| Crystal | Symmetry | Theory | Result |
|---|---|---|---|
| Ga2MgPd2 | P4/mbm | r²SCAN | mean Bader basin volume (Mg) 6.3 Å³; mean Bader basin volume (Pd) 21.4 Å³; mean Bader basin volume (Ga) 14.5 Å³ |
| Rh2Ti3Zn3 | P-62m | r²SCAN | mean Bader charge (Ti) 1.39 e; mean Bader charge (Rh) -1.57 e; mean Bader charge (Zn) -0.34 e |